{"compound": "technetium", "space_group": "P63/mmc", "system": "(10-11) surface", "method": "DFT (r2SCAN)", "surface energy γ [J/m2]": 2.9}
{"compound": "TaFeCoBe", "space_group": "F-43m", "method": "DFT (r2SCAN)", "E_form [eV atom⁻¹]": -0.1}
{"compound": "Li2H", "space_group": "R-3m", "system": "spin-orbit: if heavy", "method": "DFT (r2SCAN)", "minimum over directions of the phonon-limited resistivity ρ at 300 K (r2SCAN, with SOC correction if any) [micro-ohm cm]": 9.79, "maximum-to-minimum directional resistivity ratio from r2SCAN with any spin-orbit coupling correction": 1.85, "phonon-limited resistivity at 77 K from the Ziman formula (r2SCAN, including any spin-orbit correction) [micro-ohm cm]": 0.76, "temperature coefficient of the phonon-limited resistivity at 300 K (r2SCAN, with any spin-orbit correction) [% per K]": 0.499, "Drude scattering time τ at 300 K [fs]": 18.5, "unscreened plasma frequency ωp from the r²SCAN functional [eV]": 4.78}
{"compound": "CaSiTeO6", "space_group": "P-31c", "method": "DFT (r2SCAN)", "E_form [eV atom⁻¹]": -2.3}